DFT-PBE predicts that the (010) surface of CaO6V2 (space group No. 12) (thickness t = 7.3 Å) has a mean nearest-neighbour (NN) spacing of 1.764 Å, a vertical distance between the film's topmost and bottommost nuclei of 6.059 Å and a shortest interatomic contact of 1.645 Å.
DFT (LDA) predicts that a sheet of Bi2SbGaTe6 (space group Cm) (2 layers) (remark: doubtful) has an electron affinity χ of 5.0 eV.
DFT-PBEsol gives the (010) surface of CdZn3S4 (space group Amm2) (14.0 Å film) a mean nearest-neighbour (NN) spacing of 2.280 Å, a vertical distance between the film's topmost and bottommost nuclei of 13.13 Å and a shortest interatomic contact of 2.203 Å.
rigid-ion Morse (force field) gives the (110) surface of ordered Mg0.75Zn0.25O (space group No. 123) (thickness t = 10.7 Å) a surface energy σ of 1.1 J/m^2.